Simulation summary

formula  space group  method  bulk modulus K [GPa]
orthorhombic AgY2RbSe4  Cmcm, No. 63  r²SCAN+rVV10  48